mBEEF gives Ta4GeSn3 [P-43m] an E_f of 1.55 eV per atom.
r2SCAN meta-GGA predicts that PbLaLiSeTe2 [No. 63] has a hole eff. mass (directional harmonic avg.) of 0.688 m0.
r2SCAN meta-GGA gives post-perovskite MgSiO3 (under uniaxial strain of -1% in the [010] direction) an energy difference ΔE with respect to the unstrained lattice of 1.196 meV atom⁻¹ and a uniaxial tensile stress (negative in compression) of -4.220 GPa.
r²SCAN+D3(BJ) gives Pt5S3Se5Te2 [No. 156] (under biaxial strain of -1% in the (0001) plane) a strain component in the direction normal to (0001) of 1.905 %.
GGA-PBEsol predicts that Y3AlGeO8 [Cm] (remark: doubtful) has a hole eff. mass (directional harmonic avg.) of 2.377 m0.
r2SCAN meta-GGA gives CsGeSbI6 [P312] (remark: without LO-TO splitting) a top zone-centre optical mode of 161 cm⁻¹.
WC gives TiPdCuAu [I-4m2] an electronic density of states near the Fermi level (within about 0.2 eV) of 0.924 states/eV per atom, an avg. Fermi velocity vF of 1.949 10⁵ m/s, a spin polarisation near the Fermi level of 11.71 % and a highest spin magnetic moment among all atomic sites of 0.190 Bohr magnetons.
HSE03 gives MnAl2 [P4/mmm] an electronic density of states near the Fermi level (within about 0.4 eV) of 0.376 states/eV per atom, a spin polarisation near the Fermi level of -18.05 % and a highest spin magnetic moment among all atomic sites of 3.580 Bohr magnetons.